Computed values

MoV2W in #225, fixed Ta2WMo cell
functional: DFT (r2SCAN)
average nearest-neighbor distance: 2.790 Å
avg. NN distance at the V site (8 neighbors): 2.790 Å

Sc2SiTe in R3m
functional: MS0
density of states N(E) averaged over approximately E_F ± 0.2 eV: 0.199 states/eV per atom
average Fermi velocity: 4.355 10⁵ m/s

InY5 in #123
functional: hybrid DFT (HSE06)
remark: without LO-TO splitting
highest optical phonon frequency at Γ: 142 cm⁻¹

yttrium pentaphosphide in #11, under uniaxial strain of -1.6% in the [010] direction
functional: MACE-MPA-0 (machine-learned potential)
strain energy per atom: 1.727 meV per atom
uniaxial stress σ (positive in tension): -1.649 GPa

AsBa4ITe2 in #139
functional: PET-OMAD-S (machine-learned potential)
compression modulus: 28 GPa

MnSnF6 in Fm-3m
functional: TPSS
remark: not the ground state
total magnetic moment per atom: 0.6 μB/atom

Ge2S2SeTe in #8
functional: HSE06+D3(BJ)
E_form: -0.3 eV atom⁻¹

Ge5Si3W4 in #44, P = 15 GPa
functional: hybrid DFT (HSE06)
calculated E_gap: 0.0 eV